compound, system, theory, remark, ΔETS relative to the clean surface (gas-phase reference for both) [eV]
CH₃OH* → CH₃O* + H* on EtCp-precovered Ru(0001) (1.9 EtCp/nm²), 1.59 nm² cell, r2SCAN+rVV10//rev-vdW-DF2, the same calculation in rev-vdW-DF2 missed its lab check on clean surfaces' barriers; it binds differently on the clean surface; the clean surface's cell may differ in width, 0.04
step NH₃* + F* → NH₂* + HF* on Mo(110) with a preadsorbed F coverage of 10.7 nm⁻², 1.12 nm² cell, RPBE//rev-vdW-DF2, "the layer has a lower arrangement that the search missed; the layer rearranges into a higher form than its reference, and a lower one may exist", 0.41
reaction Rh(acac)(cod)* → Rh(acac)* + cod* on Rh(111) precovered with 2.5 CH3 per nm², "1.57 nm² cell, acac: acetylacetonate, cod: 1,5-cyclooctadiene", r2SCAN+rVV10//rev-vdW-DF2, the same calculation in rev-vdW-DF2 missed its lab check on clean surfaces' barriers; the search may have missed a lower arrangement of the layer; the clean surface's value is doubtful; DFT didn't follow the whole path; the slab's lower magnetic state isn't used, 0.60